Computed values

clean TiN(100) surface, Zr atom (in C9H17N2Zr; bonded to 2 N and 5 C, and to N of the surface) of the adsorbed product of the step ZrCp(NMe2)3 → Zr(C5H5)(NMe2)2* + NMe2*, adsorbate coverage of 0.86 per nm² by PBEsol ΔSCF on r2SCAN+rVV10 geometries (remark: its lab check passed, but had no case like this; the program warned about the relaxation's electronic state; its calibration, in a metal, may not carry over; the product may have lower forms; less sure for a transition metal in a compound) -> core-level Zr 3d5/2 binding energy (from the Fermi level, calibrated to one measured line) 179.88 eV